Computed values

| Formula | Space group | Case | Theory | Result |
|---|---|---|---|---|
| SnAg3Mg4 | R-3m | - | DFT-LDA | density of states within about 0.4 eV of the Fermi level 0.272 states/eV per atom |
| CsSmS2 | P63/mmc | - | GGA-PBEsol | density of states within about 0.4 eV of the Fermi level 1.830 states/eV per atom; spin polarisation near the Fermi level 99.81 %; largest spin moment on one atom 5.237 μB |
| Sc3RuAl2 | P4/mmm | Ni substituting for Ru, 1 in 4 | SOGGA | density of states within about 0.4 eV of the Fermi level 0.457 states/eV per atom |
| D019 InTi3 | P63/mmc | Na_{Ti} center, 1 in 18 | GGA-PBEsol | density of states within about 0.4 eV of the Fermi level 1.270 states/eV per atom |